DFT results

| Crystal | Symmetry | Functional | Energy of formation [eV/atom] | expt. |
|---|---|---|---|---|
| Ca$_2$BaS$_3$ | Immm | MS1 | -2.17 | - |
| Zn$_2$Ag$_2$Cd$_4$SrBa | Amm2 | HSE | -0.23 | - |
| NbHfSi$_2$C$_4$ | P3m1 | HSE | -0.03 | - |
| Zr$_2$ScAg | Pmm2 | SevenNet-l3i5 (machine-learned potential) | -0.14 | - |
| SrZnIn2Sn | I4mm | SevenNet-0 (machine-learned potential) | -0.34 | - |
| Hg3S2Se | Immm | r²SCAN | -0.09 | - |
| GaPtLaN | P4/nmm | PET-OMAD-S (machine-learned potential) | -0.99 | - |
| NiB | Pnma | DFT-LDA | -0.29 | NiB (orthorhombic, Cmcm): formation enthalpy -46.4 kJ/mol, or -0.24 eV/atom (298 K) |
| AgPd$_2$Zr | I4/mmm | MACE-MPA-0 (machine-learned potential) | -0.55 | - |
| Ag$_3$Cu$_5$ | Amm2 | MACE-MPA-0 (machine-learned potential) | 0.11 | - |
| ordered LaSe$_{0.5}$S$_{1.5}$ | Imm2 | GGA-PBEsol | -1.85 | - |
| KPtF6 | R-3 | GGA-PBEsol | -1.76 | - |
| MgLa2Zn3Al4 | P-4m2 | GGA-PBEsol | -0.38 | - |
| Sc$_3$FeN | Pm$\bar{3}$m | PET-OMat-S (machine-learned potential) | -0.66 | - |
| BiY$_6$O$_{12}$ | R$\bar{3}$ | GGA-PBEsol | -3.07 | - |
| Ti2WB6 | R-3m | PET-OMat-S (machine-learned potential) | -0.78 | - |